{"compound": "Rb-Au-Sn compound Rb2Au12Sn7", "space_group": "P-3", "method": "r²SCAN", "adsorption energy of COOH relative to that of HCOO at the r²SCAN level [eV]": 0.809}